1. gas-phase reaction AsH2(SMe) → AsH2 + SMe: ωB97M-V//PBE0-D3(BJ) (remark: not checked against measurements) bond dissociation enthalpy at 298 K 237.1 kJ/mol, Gibbs energy of reaction at 298 K and 1 bar 191 kJ/mol, Gibbs energy of reaction at 500 K and 1 bar 159 kJ/mol, Gibbs energy of reaction at 700 K and 1 bar 128 kJ/mol
2. the reaction BNB* → BN* + B* on Ru(0001): r²SCAN+rVV10//rev-vdW-DF2 (remark: not checked against measurements) reaction energy (each species adsorbed separately) 0.53 eV
3. bare Pnma-NiSi(010) (shortest cell edge along b), surface Ni atom (bonded to 4 Si, and to I of the adsorbate; 0.1 Å above the adsorbate-free surface's top heavy atom) beside reacted SiH2I2 (split into SiH2 (on Ni and Si), I (on Ni) and I (on Si)), surface coverage 0.89 nm⁻²: r²SCAN+rVV10 (remark: the thin slab distorts; the surface is metastable, as it has a lower form; other products may be lower) shortest bond length Ni-Si 2.22 Å, longest bond length Ni-Si 2.38 Å, bond length Ni-I (to the adsorbate) 2.61 Å
4. formation of the SeOF2⁺/O⁻ ion pair in electron collisions with free SeO2F2 molecules: PBE0-D3(BJ)//ωB97X-D3(BJ) (remark: not checked against measurements) thermochemical threshold energy at 0 K 12.47 eV
5. OH-terminated amorphous SiO2 (4.1 OH nm⁻²), O atom (in a molecule with no bond to the surface; bonded to C; accepting 2 H bonds from O) of intact adsorbed tBuCOOH, surface coverage 0.69 nm⁻²: r²SCAN on r²SCAN+rVV10 geometries (remark: one small patch, and a learned potential made the glass; the surface is metastable, as it has a lower form) Bader charge of O (ground state) -1.25 e, Bader charge of O (with the core hole, counting its charge) -0.71 e, adsorbate's gain of Bader electrons with the core hole (which overstates the charge transfer) 0.11
6. wurtzite AlN with B on 25% of the cation sites, with the dopants filling adjacent basal planes in turn, stress-free, Al36B12N48 cell, uniform polarization reversal through the layered hexagonal structure: r²SCAN+rVV10 (remark: not checked against measurements) switching barrier 558.5 meV per formula unit, energy of the reversed state relative to the start, with the dopants left in place -0.1 meV per formula unit
7. gas-phase dissociative electron attachment e⁻ + TaCl4(NHtBu) → TaCl4⁻ + NHtBu: PBE0-D3(BJ)//ωB97X-D3(BJ) (remark: not checked against measurements; a ground state's spin is unsure) thermochemical threshold energy at 0 K 1.61 eV
8. gaseous HfEtCl, name: chloro(ethyl)hafnium: ωB97M-V without VV10//ωB97X-D3(BJ) (remark: not checked against measurements; the spin-orbit correction may lower a closed shell slightly too much) mean static electronic polarizability 16.1 Å³